Simulation summary

La2ZnSnO6 (R-3), (0001) surface, ending in half a plane of Zn over LaO3, from the bulk band edges by HSE06 hybrid DFT -> electron affinity (EA) 1.0 eV
(112) Ba4P2O surface (I4/mmm, No. 139), terminated by a half-occupied layer of Ba, with Ba beneath, from the bulk band edges by r2SCAN+rVV10 -> electron affinity (EA) 1.4 eV
Cu2BeSiSe4 (I-42m), (101) surface, ending in half a plane of Be over Se, from the bulk band edges by r2SCAN meta-GGA -> electron affinity (EA) 4.3 eV
(013) Ag2MgGaF7 surface (Imma, No. 74), terminated by 2 F, with F and F beneath, from the bulk band edges by HSE06 hybrid DFT -> electron affinity (EA) 4.1 eV
(001) calcium metastannate surface (Cmcm, No. 63), CaO-terminated, with O beneath, from the bulk band edges by r2SCAN meta-GGA -> electron affinity (EA) 2.1 eV
(110) orthorhombic barium indium oxide surface, terminated by a half-occupied layer of In, with BaO beneath, from the bulk band edges by HSE06 hybrid DFT -> electron affinity (EA) 2.2 eV
(310) Sr2DyCu2GaO7 surface (Ima2, No. 46), Cu-terminated, with Ga beneath, from the bulk band edges by r2SCAN meta-GGA (remark: 4f levels left out) -> electron affinity (EA) 3.9 eV
(110) Cu2MnGeSe4 surface (Pmn21, No. 31), MnSe-terminated, with CuSe beneath, from the bulk band edges by HSE06 hybrid DFT -> electron affinity (EA) 4.3 eV